Computed values

Ca$_{3}$La$_{8}$N$_{9}$H$_{2}$ (C2/m) / r²SCAN+rVV10 / mean atomic volume 17.8 A^3/atom
Ba$_{2}$LaTaO$_{6}$ (P2$_{1}$/c) / r2SCAN / theoretical band gap E$_{g}$ 4.13 eV
Na$_{2}$PbF$_{6}$ (Immm) / r²SCAN+rVV10 / m$_{h}$* along the heaviest direction 9.52 m₀ / VB1–VB2 splitting at the VBM 0.18 eV / smallest vertical gap to the next band up among states near the conduction band edge 5.00 eV / minimum VB1–VB2 splitting over states near the VBM 0.07 eV
CuMg$_{2}$GaSe$_{4}$ (I$\bar{4}$2m) / HSE06 / theoretical band gap E$_{g}$ 2.26 eV
Zr2Sn2C (R-3m) / PBE / mean atomic volume 20.0 A^3/atom
SiO$_{2}$ with the CFI topology at a temperature of 380 K and a pressure of 1 bar, SF$_{6}$/N$_{2}$ mixture with 10% SF$_{6}$, desorption pressure 0.02 bar / VASP (PBE-D3) / desorption percentage 49.6 %
TlCuHfSe3 (Cmcm), (010) surface / HSE06, with the vacuum from r²SCAN+rVV10 / HSE06 ionisation potential (IP) 4.26 eV / E$_{vac}$ − E$_{CBM}$ (HSE06, most stable face) 3.01 eV
RbBaNbS$_{4}$ (Pnma) / r2SCAN / mass per unit volume 3.51 g/cm3 / formation energy with respect to competing phases -47 meV/atom / crystal binding energy relative to isolated atoms 4.71 eV atom⁻¹
WTe$_{2}$ (Pnma) / r²SCAN+D4 / mass per unit volume 9.15 g/cm3 / formation energy with respect to competing phases -70 meV/atom / total DOS at the Fermi energy 0.13 per eV per atom; vs experimental value: WTe2 (Pmn21): density = 9.43 g/cm³
ThIr$_{2}$B$_{2}$ (Fddd) / r2SCAN / mass per unit volume 14.03 g/cm3 / formation energy with respect to competing phases -4 meV/atom / crystal binding energy relative to isolated atoms 7.33 eV atom⁻¹ / total DOS at the Fermi energy 0.48 per eV per atom
Na$_{2}$Al$_{2}$Si$_{3}$O$_{10}$ (P$\bar{1}$) / r2SCAN / theoretical band gap E$_{g}$ 5.13 eV
MoS$_{2}$ with 10^15.7 phosphorus dopant atoms per cubic centimetre, synthesized at 675 °C with the anion share set to 1 / VASP (PBEsol with hybrid band edges) / log10 of the hole concentration in cm⁻³ 15.08 / acceptor level above the valence band maximum 0.250 eV / supersaturation of the dopant 0.753 eV
KPb$_{2}$F$_{5}$ (Imm2) / HSE06 / theoretical smallest valence-to-conduction band separation at the same k-point 5.64 eV
Ir3ZnB2 (Pmmm, #47) / r2SCAN / theoretical band gap E$_{g}$ 0.00 eV
DyAl$_{2}$Si$_{2}$ (P$\bar{3}$m1) / r2SCAN / formation energy per atom -0.42 eV atom⁻¹
Ca$_{3}$BN$_{3}$ (P4/mmm), gap: HSE06, wavelength: 589, thickness: 500 / r²SCAN with independent particles and HSE06's gap / polarization anisotropy of the absorption onset 0.36 eV / absorption coefficient at 589 nm 0.09 per μm / theoretical maximum solar cell efficiency for a film 500 nm thick 11.2 % / electronic contribution to the relative permittivity at the independent-particle level 4.85
tetragonal YOF (P4/nmm), (101) surface / r2SCAN / IP 6.28 eV
Mg$_{2}$Hf$_{3}$ (P$\bar{3}$m1) / r2SCAN / mean atomic volume 22.5 A^3/atom
WS$_{2}$ with 10^20.4 tantalum dopant atoms per cubic centimetre, synthesized at 600 °C with the anion share set to 0.3 / our DFT code (r²SCAN) (remark: in holes, at the solubility limit) / base-10 logarithm of the doping limit per cm³ 20.43
Cs$_{2}$CaH$_{2}$F$_{2}$ (I4/mmm) / r²SCAN+rVV10 / mass per unit volume 3.88 g/cm3 / formation energy with respect to competing phases 26 meV/atom / crystal binding energy relative to isolated atoms 3.46 eV atom⁻¹
ZnGa$_{7}$Te$_{8}$ (R3m), species: O2 / r2SCAN / energy release (−ΔE) on reactive uptake of O$_{2}$ 6.28 eV per molecule / gravimetric O$_{2}$ uptake in the first step 1.5 %
Ru: the Ru(0001) surface with 1 C, 2 N and 2 H added, structure ae49a4 / our DFT code (PBEsol) / net change in energy since the start -3.88 eV
LuInI4 (P2/c) / r2SCAN / mass per unit volume 4.87 g/cm3 / formation energy with respect to competing phases 24 meV/atom / crystal binding energy relative to isolated atoms 3.16 eV atom⁻¹
HfZrO2 (P-6) / r2SCAN / modulus of rigidity 132 GPa / E 329 GPa
InAs, doped with 10^20.18 cm⁻³ Be, grown at 900 °C with anion share 0.6 / VASP (PBEsol) / log10 of the hole concentration in cm⁻³ 20.18 / acceptor level above the valence band maximum 0.0147 eV / supersaturation of the dopant -0.0194 eV
L12 Pt$_{3}$Sn (Pm$\bar{3}$m), (111)-oriented surface / r2SCAN / S adsorption energy with the functional used in this calculation -1.44 eV
PdB (P6$_{3}$/mmc) / PBE / mass per unit volume 8.93 g/cm3 / crystal binding energy relative to isolated atoms 5.03 eV atom⁻¹ / total DOS at the Fermi energy 0.33 per eV per atom
brannerite-type ZnV2O6 (C2/m) / r²SCAN+rVV10 / total magnetic moment per atom 0.00 Bohr magnetons per atom
BaPtCd (Pnma), (001)-oriented surface / r2SCAN / workfunction 3.27 eV
Li$_{3}$InO$_{3}$ (R$\bar{3}$) / r2SCAN / mass per unit volume 4.34 g/cm3 / formation energy with respect to competing phases 17 meV/atom / crystal binding energy relative to isolated atoms 4.18 eV atom⁻¹; vs experimental value: Li3InO3 (P-3c1): density = 4.4 g/cm³ (single crystal, X-ray density, X-ray diffraction)
Cd$_{4}$Zn (P$\bar{3}$m1) / r²SCAN+rVV10 / mass per unit volume 8.60 g/cm3 / crystal binding energy relative to isolated atoms 1.34 eV atom⁻¹ / total DOS at the Fermi energy 0.293 per eV per atom
LiLaSb$_{2}$ (P4/nmm) / r²SCAN+rVV10 / total magnetic moment per atom 0.00 Bohr magnetons per atom